{"compound": "Zr3W on an amorphous alumina substrate", "method": "r2SCAN with HSE06 band edges", "remark": "a learned potential made the glass; doubtful", "hole barrier [eV]": 4.84}
{"compound": "beryllium on an amorphous alumina substrate", "method": "r2SCAN with HSE06 band edges", "remark": "a learned potential made the glass; doubtful", "hole barrier [eV]": 4.74}
{"compound": "cubic yttrium antimonide (100) on cubic lead sulfide (100), fit 2", "method": "r2SCAN+rVV10 with HSE06 band edges", "remark": "this method failed a lab check: a barrier's change between two metals on one substrate", "hole barrier [eV]": 0.482}
{"compound": "Y3Bi on amorphous ZrO2", "method": "r2SCAN with HSE06 band edges", "remark": "a learned potential made the glass; doubtful", "hole barrier [eV]": 4.36}
{"compound": "V3Pd on an amorphous hafnium oxide substrate", "method": "r2SCAN with HSE06 band edges", "remark": "a learned potential made the glass; doubtful", "hole barrier [eV]": 3.95}
{"compound": "amorphous Ta0.6Zr0.4O2.3 on GaN", "method": "r2SCAN with hybrid band edges", "remark": "a learned potential made the glass", "hole barrier [eV]": 1.03}
{"compound": "amorphous Sc0.6Si0.4O1.46N0.16 on GaN", "method": "r2SCAN with hybrid band edges", "remark": "a learned potential made the glass", "hole barrier [eV]": 0.577}
{"compound": "body-centered tetragonal indium (101) on tetragonal Bi2OS2 (001)", "method": "r2SCAN+rVV10 with HSE06 band edges", "remark": "this method failed a lab check: a barrier's change between two metals on one substrate", "hole barrier [eV]": 1.44}